Computed values

At the HSE06@PBE level, a 2D slab of aluminum monoselenide (+1.5% uniaxial strain along a shortest lattice vector, other dimensions held) shows an E_vac − E_CBM of 3.25 eV.

At the GGA-PBE level, a 2D slab of chromium trichloride shows an E_vac − E_CBM of 4.92 eV.

According to GGA-PBE, a 2D slab of Zr₃S₅Se has an E_vac − E_CBM of 5.24 eV.

According to GGA-PBE, a sheet of InSe (+1.5% biaxial strain in its plane) has an E_vac − E_CBM of 4.67 eV.

At the PBE+D3(BJ) level, a 2D slab of Ge₂SiP₃ (+3% biaxial strain in its plane) shows an E_vac − E_CBM of 4.25 eV.

At the rSCAN level, a sheet of ZrS2 (on the lattice of ZrSe2) shows an E_vac − E_CBM of 5.95 eV.

At the PBEsol+D3+SOC level, a 2D slab of InSbTe₃ (remark: doubtful) shows an E_vac − E_CBM of 4.54 eV.

At the PBE0@PBE level, a sheet of BiSbSe3 (remark: doubtful) shows an E_vac − E_CBM of 4.68 eV.

At the HSE03 level, a 2D slab of SnGeSb₄Te₈ (+2% uniaxial strain along a shortest lattice vector, other dimensions held) shows an E_vac − E_CBM of 4.41 eV.

At the GGA-PBE level, a sheet of Bi2S3 (+3% uniaxial strain along a shortest lattice vector) shows an E_vac − E_CBM of 5.51 eV.

At the WC level, a 2D slab of indium monotelluride shows an E_vac − E_CBM of 3.73 eV.

At the GGA-PBE level, a 2D slab of MnNiP₂S₆ (+1% uniaxial strain along a shortest lattice vector) shows an E_vac − E_CBM of 5.14 eV.